Simulation summary

When ordered ZnGa1.5Al0.5 in Cmmm is calculated with DFT (r2SCAN), the volume per atom is 17 A^3/atom.
We ran DFT (r2SCAN) on Au4SrBa8 in C2/m and found that its volume per atom is 50 A^3/atom.
We ran r2SCAN+rVV10 on BiIn3Se in P21/m and found that its volume per atom is 30 A^3/atom.
When Au2GeTe2 in P21/c is calculated with r2SCAN+rVV10, the volume per atom is 29 A^3/atom.